barium strontium cobalt phosphide (BaSrCo4P8) (P4/mmm, tetragonal), under biaxial strain of +3% in the (001) plane by r²SCAN => average volume per atom 17.5 Å³ per atom
hafnium zirconium selenide (Hf3ZrSe8) (R-3m, rhombohedral) by rev-vdW-DF2 => optical transition energy (median) 2.397 eV
Mn-Fe-Pt-Ni compound Mn2FePtNi8 (Cm, monoclinic), under biaxial strain of +0.8% in the (100) plane by HSE => net magnetization 1.43 μ_B/atom
Pt3FeNi4 (Pmm2) by AM05 => net magnetization 0.81 μ_B/atom
Ba2UCuS6 (Fm-3m) by GGA-PBEsol => near-Fermi-level density of states (DOS, window half-width ≈ 0.2 eV) 0.783 states/eV per atom, Hill shear modulus 9.89 GPa, Hill-averaged Young's modulus 28.33 GPa, elastic tensor component C11 72.71 GPa, elastic tensor component C12 66.80 GPa, elastic tensor component C44 20.85 GPa
L10 MnNi (P4/mmm, tetragonal) by rSCAN (remark: doubtful: it includes the strain energy of another functional's geometry) => heat of formation -0.22 eV atom⁻¹
Pb3Cd2S5 (I4/mmm), -1.5% biaxial strain in the (100) plane by r²SCAN+rVV10 => average volume per atom 23.5 Å³ per atom
Ti-Al-V-Pd compound TiAlV2Pd12 (I4/mmm, tetragonal) by MACE-MPA-0 (machine-learned potential) => heat of formation -0.45 eV atom⁻¹
C2H6Hg2O6S2 (C2/c, monoclinic), external pressure of 4.5 GPa by MACE-MPA-0+D3(BJ) (machine-learned potential) => average volume per atom 11.3 Å³ per atom
MnPb4Se2Te3 (I4mm, tetragonal), under biaxial strain of -2.4% in the (001) plane by r²SCAN+rVV10 (remark: not the ground state) => net magnetization 0.50 μ_B/atom
Co-Au-Ni compound Co2Au6Ni (Fmmm, orthorhombic) by N12 (remark: doubtful: it includes the strain energy of another functional's geometry) => heat of formation 0.15 eV atom⁻¹
Mn3Co4Pd (P-4m2) by MVS => net magnetization 0.37 μ_B/atom
TaRuGe (P-6m2) by WC => Debye temperature from elastic constants 353.7 K
copper zinc sulfide (CuZnS2) (P3m1, trigonal) by GGA-PBEsol => average volume per atom 18.0 Å³ per atom
NbCrN (P4/nmm), +1% uniaxial strain along [110] by HSE => near-Fermi-level density of states (DOS, window half-width ≈ 0.2 eV) 0.276 states/eV per atom
Sc-Au-Pb compound ScAuPb5 (P4/mmm, tetragonal) by GGA-PBEsol => lowest optical phonon frequency at Γ (imaginary shown as negative) 32.97 cm^-1
AlGeInMgO6 (R3, rhombohedral), in the MgAlInSnO6 lattice by GGA-PBEsol => electron band mass 0.25 m₀
S2SeSn5Te2 (R-3m, rhombohedral), under biaxial strain of +1.6% in the (0001) plane, other dimensions fixed by HSE => calculated energy band gap 0.00 eV
barium vanadium iodide (BaVI4) (P2/m, monoclinic) by r²SCAN+D3(BJ) (remark: doubtful) => interaxial angle β in the conventional cell 93.03 degrees
Ru-Mo compound Ru3Mo4 (I4/mmm, tetragonal), in the W3Mo4 lattice by GGA-PBEsol => incompressibility 207 GPa
AcLaSeTe3Tl2 (P1, triclinic) by GGA-PBEsol => heat of formation -1.15 eV atom⁻¹
gallium tantalum oxide (GaTaO4) (P-42_1m, tetragonal) by GGA-PBEsol => average volume per atom 10.9 Å³ per atom
CrIr2Sn (Fm-3m) by HLE17 => net magnetization 1.06 μ_B/atom
PtS4Se2Ti2 (Cm, monoclinic) by HSE06+D3(BJ) => calculated direct gap Eg,dir 0.985 eV